First-principles data

r²SCAN+DMFT at 600 K, paramagnetic gives NaBeNi$_{4}$Al$_{6}$O$_{18}$ (P2$_{1}$/m) (double counting: following, kelvin: 600) a maximum persistent local moment μ$_{loc}$ (one Cartesian component, paramagnetic DMFT) of 2.76 μB and a maximum root-mean-square z component of the instantaneous local moment in DMFT of 2.80 μB. r²SCAN+DMFT at 600 K with a fixed double counting, paramagnetic predicts that Co2Ni6Cu2H5 (P-3m1) (double counting: fixed, bands: r2scan, kelvin: 600) has a maximum persistent local moment μ$_{loc}$ (one Cartesian component, paramagnetic DMFT) of 0.89 μB and a maximum root-mean-square z component of the instantaneous local moment in DMFT of 1.63 μB.